[TM] hexagonal BaPt3B2 in P6/mmm: DOS near E_F (about ±0.2 eV) = 0.447 states/eV per atom
[GFN1-xTB (tight binding)] SiGe in P21, -3% uniaxial strain along [100]: energy relative to the unstrained structure = 7.852 meV atom⁻¹, σ (uniaxial, tension positive) = -3.950 GPa
[HSE06] trigonal Fe7Al2 in P-3m1: DOS near E_F (about ±0.2 eV) = 0.317 states/eV per atom, spin polarization around the Fermi energy = -20.54 %, largest on-site spin moment = 3.039 μ_B
[PBEsol+DMFT] Ti3CuRh2 in P4/mmm: max. long-lived d moment (PM state) = 0.219 μ_B, maximum instantaneous local moment of a d shell = 1.643 μ_B, quasiparticle mass enhancement = 1.209
[revTPSS] Pt3Sn in P63/mmc, on the lattice of Ni3Sn: computed band-gap energy = 0.00 eV
[PBEsol] Sn4PbS2Se3 in Imm2, at 1 GPa: atomic volume = 25.2 A^3/atom
[HSE06] RuFeO3 in Amm2 (remark: not the ground state; doubtful): computed band-gap energy = 0.78 eV
[rVV10] rhombohedral AgGaSSe in R3m: DOS near E_F (about ±0.2 eV) = 0.569 states/eV per atom
[LAK] rhombohedral SrPb3S4 in R-3m: E_f = -1.20 eV per atom
[optB86b-vdW] rhombohedral Co3PtGeSi3 in R3: DOS near E_F (about ±0.2 eV) = 0.454 states/eV per atom
[LDA] trigonal ordered Rb0.5K0.5ZnSb in P-3m1: atomic volume = 29.3 A^3/atom
[TASK] tetragonal CuGaSiSe4 in I-4: directional harmonic mean hole mass ⟨1/m_h*⟩⁻¹ = 0.581 m_0
[PET-OMAD-S+D3(BJ) (machine-learned potential)] rhombohedral AuIrS2 in R-3m: atomic volume = 18.2 A^3/atom
[PET-OMat-S (machine-learned potential)] rhombohedral ordered ZrW0.5Mo1.5 in R-3m: compression modulus = 187 GPa
[MS1] hexagonal TaV2N3 in P63mc (remark: doubtful: it includes the strain energy of another functional's geometry): E_f = -0.74 eV per atom
[HSE06+D3(BJ)] monoclinic indium monosulfide (InS) in C2/m: computed band-gap energy = 1.62 eV [expt.: InS (orthorhombic, Pnnm): band gap = 2.07 eV (4.2 K)]